DFT results

## HfTi2ZnGa6Al2(1 1 3) surface in Pmmm, slab: large
the study of adsorption in BEEF-vdW (on RPBE's structures) results
spread of the adsorption energy of H over BEEF-vdW's ensemble: 0.05 eV
spread of the adsorption energy of N over BEEF-vdW's ensemble: 0.37 eV
spread of the adsorption energy of H less that of N over BEEF-vdW's ensemble: 0.35 eV